hexagonal niobium monocarbide in P63/mmc by DFT-r2SCAN -> ρ 7.754 g/cc, average nearest-neighbor distance 2.229 angstrom, a 3.151 angstrom, cell length c 15.67 angstrom, minimum distance from Nb to any other atom 2.219 angstrom [experimental value: NbC (B1 (rock salt), Fm-3m): density = 7.78 g/cm³]
trigonal In2MgS3 in P-3m1 by DFT-HSE06 -> volume 20.9 Å^3/atom
Ni2In-type NiMnSi by DFT-r2SCAN (remark: doubtful) -> orbital moment m_orb of the most strongly magnetic element 0.006 μB
orthorhombic Ga2ZnRh2La3 in Amm2 by HSE12s -> electronic DOS in a window of about ±0.4 eV centered on the Fermi energy 0.605 states/eV per atom